Computed values

A neutral Ir vacancy defect (4-fold site) in Ir$_6$ScSi$_4$ [P$\bar{6}$m2, no. 187] (33-site supercell, all Δμ = 0 relative to the elemental phases) was studied in MACE-MPA-0 (machine-learned potential), where its defect formation energy equals 1.29 eV.

Within DFT (LDA), the (110) surface of tetragonal GeP [I4mm] (12.5 Å film) (remark: doubtful: it includes the strain energy of another functional's geometry) is found to have a surface energy of 0.74 J/m².